1. Ca3ZnO4 in #65, neutral zinc vacancy defect (Vac_Zn), 32-atom cell, from the pure elements: r2SCAN meta-GGA formation energy E_f 5.34 eV
2. HfTi4N4 in I4/m: rev-vdW-DF2 electronic density of states near the Fermi level (within about 0.2 eV) 0.494 states/eV per atom
3. Sr3AsClBr2 in #123, sulfur-on-bromine substitution (S_Br), 1 in 8: HSE06 hybrid DFT (remark: doubtful) total magnetization of the cell 0.250 Bohr magnetons, highest spin moment of any atom 0.025 Bohr magnetons
4. YTaIr2Sb2 in #31, (010)-oriented surface, 9.0 Å film: SCAN+rVV10 electron work function 3.55 eV
5. Ag3BrI2 in #44, (010)-oriented surface, 13.5 Å film: HSEsol CBM depth below vacuum 4.12 eV
6. Ag4SnBi in #216: mBEEF electronic density of states near the Fermi level (within about 0.4 eV) 0.322 states/eV per atom
7. CuAlTe2 in I-42d, Ni substituting for Cu, 1 in 8: PBEsol+DMFT largest lasting magnetic moment of any d shell in the paramagnetic regime 0.920 Bohr magnetons, largest instantaneous d-shell magnetic moment 1.039 Bohr magnetons
8. SrCoSi in #129, (100)-oriented surface, 5.8 Å film: r2SCAN meta-GGA surface energy 1.19 J m⁻²
9. CaOCl in #12: rev-vdW-DF2 volume 19.4 Å³ per atom
10. Nb5Mo3 in P4/mmm, neutral Nb vacancy (site 2 of 3), 32-atom cell: r2SCAN meta-GGA mean outward NN displacement Δr around the defect -0.020 angstrom, maximum host-atom displacement 0.044 angstrom
11. SrPbTe2 in #162: r2SCAN meta-GGA crystallographic density Dx 6.185 g cm⁻³, mean nearest-neighbour distance 3.327 angstrom, a-axis length 8.034 angstrom, unit cell dimension c 7.925 angstrom, Sr–neighbour distance averaged over the 6 closest atoms 3.334 angstrom, Pb–neighbour distance averaged over the 6 closest atoms 3.328 angstrom
12. HgGaAlS3Se in P1: r2SCAN meta-GGA a-axis length 5.626 angstrom, lattice parameter b 5.681 angstrom, unit cell dimension c 6.475 angstrom, crystallographic density Dx 4.745 g cm⁻³, mean nearest-neighbour distance 2.328 angstrom, Hg–neighbour distance averaged over the 4 closest atoms 2.597 angstrom
13. HfZr3Ir4Ni4 in Cm: PET-OMat-S (machine-learned potential) ΔHf -0.65 eV atom⁻¹
14. Mg14MnGa in #187, neutral manganese antisite on the magnesium site (Mn_Mg) (next to 12 Mg), 48-atom cell: HSE06 hybrid DFT total magnetization of the cell 17.76 Bohr magnetons, highest spin moment of any atom 4.638 Bohr magnetons
15. CaPt3Al2 in #191: HSE06 hybrid DFT isotropic shear modulus μ (Hill approximation) 78.77 GPa, polycrystalline Young's modulus (Hill) 199.9 GPa, elastic constant C11 245.3 GPa, elastic constant C12 69.16 GPa, elastic constant C13 99.58 GPa, elastic constant C33 278.1 GPa
16. Cs2Te3 in #71, neutral cesium vacancy defect (Vac_Cs), 35-atom cell, Cs-rich: SevenNet-l3i5 (machine-learned potential) formation energy E_f 1.83 eV
17. RhPoBr, neutral polonium vacancy defect (Vac_Po) in a sheet, 36-atom cell, from the pure elements: GGA-PBEsol formation energy E_f 2.74 eV
18. Nb2AuC in #160, (11-20)-oriented surface, 7.8 Å film: BLYP electron work function 3.13 eV
19. InGa2Al2Sb5 in #8, (010)-oriented surface, 4.4 Å film: r2SCAN meta-GGA CBM depth below vacuum 3.72 eV
20. WAl5 in P6322: r2SCAN meta-GGA electronic density of states near the Fermi level (within about 0.4 eV) 0.181 states/eV per atom
21. Ca2AgCu3Sn4 in #21, yttrium-on-calcium substitution (Y_Ca), 1 in 6: HSE06 hybrid DFT substitutional energy -0.47 eV
22. CaWO4 in #13: GGA-PBEsol crystallographic density Dx 6.285 g cm⁻³, mean nearest-neighbour distance 1.916 angstrom, a-axis length 5.151 angstrom, lattice parameter b 5.737 angstrom, unit cell dimension c 5.161 angstrom, angle β between the conventional lattice vectors a and c 94.03 degrees; vs experiment: CaWO4 (scheelite, I41/a): density 6 g/cm³ (approximate)
23. Ba2Ag6In in #164, (10-10)-oriented surface, 10.9 Å film: mBEEF electronic density of states near the Fermi level (within about 0.2 eV) 0.379 states/eV per atom
24. BaPtTe in #194, neutral interstitial oxygen atom (O_i), 24-atom cell: r2SCAN meta-GGA (remark: doubtful) total magnetization of the cell 0.221 Bohr magnetons, highest spin moment of any atom 0.032 Bohr magnetons